Calculated properties

Formula, Space group, System, Method, Remark, Result
Ga1 In1 Pd2, P6_3/mmc, -, DFT (PBEsol), -, density of states within about 0.4 eV of the Fermi energy 0.304 states/eV per atom
Bi8 Pd3 Pt1, R-3, "Ge(Bi) (next to 1 Bi and 3 Pd), 1 of 16 replaced", r2SCAN+SOC, doubtful: it includes the strain energy of another functional's geometry, substitution energy 0.4 eV
C1 I2 Y2, -, 2D form, hybrid DFT (HSE06), -, ionization energy 5.6 eV
Au1 Cl6 Cs1 Cu1 Rb1, I-4m2, -, MACE-MPA-0 (machine-learned potential), -, formation enthalpy -1.2 eV atom⁻¹
rocksalt zirconium mononitride, Fm-3m, -, r2SCAN+D3(BJ)-ATM, -, density of states within about 0.4 eV of the Fermi energy 0.311 states/eV per atom
LiLa2AuO2Te2, P-4m2, "neutral Au-on-Te antisite, 32-atom cell", DFT (r2SCAN), doubtful, net magnetic moment of the simulation cell (spin only) 0.334 μ_B; maximum local spin moment 0.026 μ_B
C5 Y4, Pbam, "Si(C) (site 3 of 3), 1 of 20 replaced", DFT (r2SCAN), -, density of states within about 0.4 eV of the Fermi energy 0.301 states/eV per atom
Ga2 Ge1 O5, Pnnm, -, r2SCAN+rVV10, doubtful: it includes the strain energy of another functional's geometry, formation enthalpy -2.0 eV atom⁻¹